When LiSc2CSn (P4/mmm) is calculated with PET-OMAD-S (machine-learned potential), the shear modulus (Hill average) is 57.35 GPa, the Young's modulus (Hill average) is 139.7 GPa, the elastic constant C11 is 212.1 GPa, the elastic constant C12 is 39.12 GPa, the elastic constant C13 is 39.21 GPa and the elastic constant C33 is 114.2 GPa.